[PBE] NbTaLi2O6 in R3, #146, neutral V_{O} center (site 1 of 2), 40-atom cell: mean radial displacement of the defect's first coordination shell (positive outward) = 0.062 angstrom, maximum atomic displacement in the host lattice = 0.147 angstrom
[PBEsol] kesterite-type ZnCu2SiSe4, neutral Cu_{Si} center, 32-atom cell: mean radial displacement of the defect's first coordination shell (positive outward) = 0.024 angstrom, maximum atomic displacement in the host lattice = 0.096 angstrom
[PBE] Nb2LiNaO6 in R3, #146, neutral Nb_{Li} center, 40-atom cell: mean radial displacement of the defect's first coordination shell (positive outward) = -0.124 angstrom, maximum atomic displacement in the host lattice = 0.270 angstrom
[PBE] MoW3Si8 in Cmmm, #65, neutral V_{Si} center (next to 3 Mo, 5 Si and 2 W), 36-atom cell: mean radial displacement of the defect's first coordination shell (positive outward) = -0.026 angstrom, maximum atomic displacement in the host lattice = 0.163 angstrom
[PBEsol] Pt8GeSi3 in P2/m, #10, neutral V_{Pt} center (next to 1 Ge, 6 Pt and 3 Si), 24-atom cell: mean radial displacement of the defect's first coordination shell (positive outward) = -0.052 angstrom, maximum atomic displacement in the host lattice = 0.240 angstrom
[PBE+D3(BJ)] NbFeSe4 in P-6m2, #187, neutral V_{Fe} center, 24-atom cell (remark: doubtful): mean radial displacement of the defect's first coordination shell (positive outward) = -0.174 angstrom, maximum atomic displacement in the host lattice = 0.305 angstrom
[rev-vdW-DF2] Mo3WTe8 in P-6m2, #187, neutral V_{Mo} center (site 2 of 2), 36-atom cell: mean radial displacement of the defect's first coordination shell (positive outward) = -0.070 angstrom, maximum atomic displacement in the host lattice = 0.078 angstrom
[PBE] SnZrBa2O6 in Fm-3m, #225, neutral V_{Sn} center, 40-atom cell: mean radial displacement of the defect's first coordination shell (positive outward) = 0.096 angstrom, maximum atomic displacement in the host lattice = 0.124 angstrom